First-principles data

Task: estimate the EV93 result for Hf2PtSSe5 in P3m1.
Answer: computed smallest direct gap 1.226 eV

Q: What does DFT-HSE06 give for ordered Mg₀.₇₅Zn₀.₂₅O in P4/mmm?
A: The computed smallest direct gap is 5.373 eV.

Task: estimate the DFT (LDA) result for ordered ZnSe₀.₇₅Te₀.₂₅ in Pmm2 (+1.8% shear deformation between [100] and [001]).
Answer: computed smallest direct gap 1.026 eV

Q: What does DFT (LDA) give for GaSc₅N₆ in Pmmm?
A: The computed smallest direct gap is 0.227 eV.

Q: What does TASK give for NaScS₂ in R3̄m?
A: The computed smallest direct gap is 3.429 eV.

Task: estimate the HSEsol result for Pb2CdSn3S6 in C2/m.
Answer: computed smallest direct gap 0.714 eV and mh* (harmonic average over directions) 0.160 mₑ

Task: estimate the DFT-r2SCAN result for ordered LiCl₀.₅Br₀.₅ in P4̄m2 (at a pressure of 2 GPa).
Answer: computed smallest direct gap 6.049 eV

Q: What does PBEsol+U+D3 give for AgCuAl2O4 in P-6m2 (+1% biaxial strain in the (0001) plane, other dimensions held)?
A: The computed smallest direct gap is 2.560 eV.

Task: estimate the HSEsol result for ordered Sn₀.₅Ge₀.₂₅Si₀.₂₅ in C2 (-1.2% [100] uniaxial strain).
Answer: computed smallest direct gap 0.542 eV

Q: What does DFT-HSE06 give for AuAgICl in Cm?
A: The computed smallest direct gap is 3.218 eV.

Task: estimate the DFT-HSE06 result for ordered In₀.₂₅Ga₀.₇₅As in P3m1.
Answer: computed smallest direct gap 0.787 eV
As measured, In0.25Ga0.75As (alloy, F-43m) has a band gap of 1.18 eV (film, strained on GaAs, optical measurement).

Q: What does DFT-HSE06 give for Ag₂MgGeS₄ in I4̄2m?
A: The computed smallest direct gap is 2.000 eV.

Q: What does M08-SO give for Al₂Ga₂InP₅ in I4̄m2 (in the unit cell of InGa₂Al₂As₅)?
A: The computed smallest direct gap is 3.594 eV.

Q: What does DFT-PBEsol give for RbPBr₆ in C2/m?
A: The computed smallest direct gap is 0.391 eV.

Q: What does HSEsol give for Sn2Pb2SSe3 in R3m (remark: doubtful: the gap is so narrow that the bands may be crossed or inverted)?
A: The computed smallest direct gap is 0.069 eV.

Task: estimate the DFT-HSE06 result for ZnCaBaCs₂Se₄ in Cm (+3% (010) biaxial strain).
Answer: computed smallest direct gap 2.505 eV

Q: What does DFT-HSE06 give for BeNaSb in P4/nmm (in the unit cell of NaBeAs)?
A: The computed smallest direct gap is 1.300 eV.

Q: What does MGGAC give for CaSr₂BaTe₄ in P2/m (-0.5% (100) biaxial strain)?
A: The computed smallest direct gap is 2.422 eV.

Q: What does HSEsol give for CsMg2Cd2As3 in Pmmm (on the lattice of CsMg2Zn2As3)?
A: The computed smallest direct gap is 1.093 eV.

Q: What does r2SCAN-L give for InScRb₂I₄Br₂ in P1̄?
A: The computed smallest direct gap is 2.115 eV.

Q: What does GW (G₀W₀@HSE06) give for Cd₂YSbO₆ in R3 (in the unit cell of YCd₂BiO₆)?
A: The computed smallest direct gap is 3.752 eV.

Task: estimate the r2SCAN+D3(BJ) result for BiLi₂RbBr₃Cl₃ in P1 (-1% (100) biaxial strain).
Answer: computed smallest direct gap 4.075 eV

Q: What does PBE0-1/3 give for zinc-blende ZnSe in F4̄3m (+3% [001] uniaxial strain)?
A: The computed smallest direct gap is 3.583 eV.
Experiment gives unstrained ZnSe (zincblende, F-43m) a band gap of 2.7 eV (298 K).

Task: estimate the B3LYP result for Pb₃Sn₂SeTe₄ in R3m.
Answer: computed smallest direct gap 1.215 eV